First-principles data

* fcc platinum, uniaxially strained by -3.6% along [001]: BLYP DOS within ~0.2 eV of EF 2.008 states/eV per atom, ⟨vF⟩ 3.760 10⁵ m/s, energy difference ΔE with respect to the unstrained lattice 4.763 meV per atom, uniaxial normal stress (compression negative) -2.481 GPa
* NpH2 [Fm-3m], +2.4% biaxial strain in the (001) plane: TASK (remark: not the ground state) DOS within ~0.2 eV of EF 1.182 states/eV per atom, ⟨vF⟩ 1.657 10⁵ m/s, spin polarization around the Fermi energy 81.91 %, largest single-site spin moment (m_max) 4.097 μ_B